Q: What does r²SCAN+rVV10 give for initially bare rutile SnO2(110), after replacing 1.6 O per nm² by S (1.29 nm² slab cell) (remark: from a provisional projection; sensitive to the slab's thickness)?
A: The mean ICOHP of the intact back bonds to O before the modification (surface Sn bonded to 1 S of the added atoms) is -4.31 eV and the mean ICOHP of the intact back bonds to O after the modification (surface Sn bonded to 1 S of the added atoms) is -4.27 eV.

Task: estimate the r²SCAN+rVV10 result for anatase TiO₂(001) after O-to-Br exchange of 3.1 O atoms/nm² (2 Br per O removed), starting from the clean surface (1.28 nm² slab cell) (remark: a rebuilt layer, which a real surface needn't reach; from a provisional projection; the starting surface has a lower form).
Answer: mean ICOHP of the intact back bonds to O before the modification (lifted surface Ti bonded to 3 Br of the added atoms) -4.18 eV and mean ICOHP of the intact back bonds to O after the modification (lifted surface Ti bonded to 3 Br of the added atoms) -5.09 eV

Task: estimate the r²SCAN+rVV10 result for Br-substituted m-WO₃(001), initially bare, with 1.8 O per nm² removed and 2 Br added for each (1.08 nm² slab cell) (remark: from a provisional projection).
Answer: mean ICOHP of the intact back bonds to O before the modification (surface W bonded to 1 Br of the added atoms) -6.62 eV and mean ICOHP of the intact back bonds to O after the modification (surface W bonded to 1 Br of the added atoms) -6.81 eV